{"compound": "Cu2Sn3", "space_group": "R-3c", "system": "(0001) surface, 5.2 Å film", "method": "LDA", "surface formation energy [J m⁻²]": 0.97}
{"compound": "Ni2AgSn", "space_group": "Ama2", "system": "(100) surface, 4.4 Å film", "method": "r²SCAN+SOC", "electronic DOS in a window of about ±0.2 eV centered on the Fermi energy [states/eV per atom]": 0.698}